formula & space group & system & theory & remark & result \\
\hline
decomposition of surface-bound MoOCl4 to surface-bound MoOCl3 and Cl on Mo(110) with 3.6 coadsorbed C2H5 per nm² & - & 1.12 nm² surface supercell & rev-vdW-DF2 & this method missed its lab check on clean surfaces' barriers; the layer rearranges into a higher form than its reference, and a lower one may exist & E_TS relative to the gas-phase reactant -5.48 eV \\
amorphous Ga2O3 (a-Ga2O3) & - & Ga atom (bonded to 5 O; 2.49 Å from the defect) at interstitial H (charge -1; as H on metal; nearest metals Ga at 1.6 Å, Ga at 1.7 Å, Ga at 2.5 Å, Ga at 2.6 Å and Ga at 3.2 Å) & HSE06 on r2SCAN geometries & such values missed their lab check; a learned potential made the glass; usually not the lowest form at this charge & ⁷¹Ga quadrupole coupling constant (C_Q) -11.5 MHz \\
OH-terminated m-HfO2(-111) (terminal OH: 2.3 nm⁻², bridging OH: 2.3 nm⁻²) & - & Hf atom (in C6H16HfN2; bonded to 2 N, and to 3 O of the surface) of the adsorbed product of the step O-H* + O-Hf(NEtMe)3* → (O)2Hf(NEtMe)2* + HNEtMe (earlier: Hf(NEtMe)4 binds at O-H and loses NEtMe as HNEtMe), adsorbed at an areal density of 0.76/nm² & r2SCAN ΔSCF on r2SCAN+rVV10 geometries & its lab check passed, but had no case like this; the product may have lower forms; less sure for a transition metal in a compound & E_B(Hf 4f7/2) − E_B(substrate Hf 4f7/2) -0.76 eV; Hf 4f7/2 CLS in the initial-state approximation, relative to the substrate peak -0.83 eV; ΔBE_final(Hf 4f7/2) vs. substrate peak 0.07 eV \\
tungstenite (WS2) & P63/mmc, No. 194 & Se substituting for S, 2H polytype, at the measured lattice, charge 0, atom: S with 3 W at 2.40 Å, 3.4 Å from the defect & r2SCAN & - & ground-state partial charge on sulfur from Bader analysis -0.69 e; change in S Bader charge relative to the perfect crystal -0.01 e \\
amorphous In-Ga-O with In:Ga = 1:2 & - & O atom (bonded to 1 In and 2 Ga; to 1 In and 3 Ga without the defect; 2.79 Å from the defect) at an O vacancy (charge 0; the missing O was bonded to 2 In and 2 Ga; nearest metals Ga at 1.8 Å, In at 1.8 Å, Ga at 2.2 Å, In at 2.8 Å and Ga at 3.5 Å) & r2SCAN & not checked against measurements; a learned potential made the glass; includes a lasting rearrangement of the glass; with the core hole its sign may differ & initial-state O 1s binding energy relative to the average for oxygen in the defect-free film 0.55 eV; initial-state contribution to the O 1s binding energy shift, referenced to the same atom with no defect present 0.37 eV \\
amorphous InGaZnO4 (a-InGaZnO4) & - & O atom (neighbours Ga at 1.81 Å (which has 3 O), Zn at 1.99 Å (4 O), In at 2.16 Å (6 O); 1.86 Å from the defect) at an O vacancy (charge +1; the missing O was bonded to 2 Ga and 1 Zn; nearest metals Ga at 1.7 Å, Ga at 1.8 Å, Zn at 2.0 Å, In at 3.7 Å and Zn at 3.8 Å) & r2SCAN & a learned potential made the glass; this form is never the stable one in HSE06 & s-orbital spin population in the atom's PAW sphere 0.012 electrons; p contribution to the atom's net spin in its projector augmented-wave (PAW) sphere 0.080 electrons \\
nonpolar Pbcn phase of HfO2 with 6.25% of the cations replaced by Y, 3.12% by Ti and 1.56% of the O atoms removed for charge neutrality & - & zero stress, one Hf29Y2TiO63 special quasirandom structure (SQS) & r2SCAN+rVV10 & not checked against measurements & total energy difference with respect to the polar Pca2_1 polymorph 83.4 meV per formula unit \\
amorphous In-Ga-Zn oxide (In:Ga:Zn = 2:1:2) & - & O atom (bonded to 1 In and 3 Zn; 3.13 Å from the defect) at an O vacancy holding two H (charge +2; as one H on metal and a hydroxyl; the missing O was bonded to 1 In, 1 Ga and 2 Zn; nearest metals Zn at 1.8 Å, Zn at 2.0 Å, Ga at 2.2 Å, In at 2.9 Å and Zn at 3.3 Å) & LAK on r2SCAN geometries & such values missed their lab check; a learned potential made the glass & C_Q (e²qQ/h) of ¹⁷O -1.22 MHz \\
freestanding (111)-oriented Hf0.5Zr0.5O2 thin film 2 cation layers thick, cut from the ferroelectric orthorhombic Pca2_1 phase & - & c as the polar axis, Hf and Zr alternating plane by plane, 1 by 2 supercell of area 91 Å² with 1 O²⁻ shifted to its positive face from its negative face & r2SCAN on r2SCAN+rVV10 geometries & not checked against measurements & ΔE_bulk of the parent phase relative to the m-phase (P21/c) 54.6 meV per cation \\
F2 adsorbed on Ru(0001), with a full layer of H in fcc hollows & - & coverage 0.99 per nm², reacted: split into HF (with H from the surface, unbound) and F (on Ru), 1 F-F bond opened & RPBE & - & shortest bond from adsorbate F to surface H 0.94 angstrom \\
4H-SiC & P63mc & Au on Si's site, on the 2b site with 4 C neighbours at a mean 1.89 Å & HSE06 & spin-orbit coupling matters here, and is left out; less sure for a partly filled d or f shell; the host's gap may be too narrow & donor level (+1/0) above E_v 0.50 eV; donor level (+1/0) below E_c 2.64 eV; acceptor level (0/-1) above E_v 1.53 eV; acceptor level (0/-1) below E_c 1.61 eV; double acceptor level (-1/-2) above E_v 2.17 eV; double acceptor level (-1/-2) below E_c 0.97 eV \\
F_i defect in amorphous In-Ga-Zn oxide, cation ratio In:Ga:Zn = 4:1:1 & - & mean over sites, Fermi level at the conduction band minimum, against ½F2 & HSE06 & a learned potential made the glass; not checked against measurements & charged-state formation energy (q = -1) -2.93 eV \\
amorphous Al2O3 surface bearing 7.2 OH groups per nm² & - & reaction O-H* + butanal → O-(butanal·H)*, 1.11 nm² surface unit cell & rev-vdW-DF2//r2SCAN+rVV10 & r2SCAN+rVV10 missed its lab check on barriers; includes a surface proton's move; one patch of a glass that a learned potential made; other bonds change too; the slab has a lower form & activation barrier relative to the adsorbed state 0.97 eV \\
ZnO (P63mc) with Nb on 2.78% of the Zn sites (1.2×10²¹ cm⁻³) & - & periodic array of neutral dopants, at the undoped r2SCAN lattice, site symmetry m, no spin-orbit coupling & HSE06 on r2SCAN geometries & not checked against measurements; another form is close in energy, and other methods may prefer it; one dopant per cell can't show mixed charge states & number of free electrons per dopant atom 1 \\
β-Si3N4 (0001) with surface densities of 6.0 nm⁻² for NH2 and 6.0 nm⁻² for NH & - & C atom (in C3H12HfN3; bonded to 3 H and N) of the adsorbed product of the step N-Hf(NH2)(NEtMe)2* + NH3 → N-Hf(NH2)2(NEtMe)* + HNEtMe (earlier: Hf(NEtMe)4 binds at N-H and loses NEtMe as HNEtMe, then NH3 replaces the grafted group's NEtMe with NH2, releasing HNEtMe), adsorbed at an areal density of 0.67/nm² & r2SCAN+rVV10 & the product may have lower forms & smallest bond length d(C–H) 1.09 angstrom; maximum bond distance r_max(C–H) 1.10 angstrom; r(C-N) 1.45 angstrom; height along the surface normal, measured from the adsorbate-free slab's topmost heavy atom 2.9 angstrom \\
amorphous Si2N2O with 1.7 NH2, 3.4 OH and 3.4 NH per nm² & - & SiH3Cl adsorbed, 1.18 nm² cell & HSE06-D3(BJ)//r2SCAN+rVV10 & not checked against measurements; one patch of a glass that a learned potential made; the slab has a lower form & molecular adsorption energy (negative if bound) -0.52 eV \\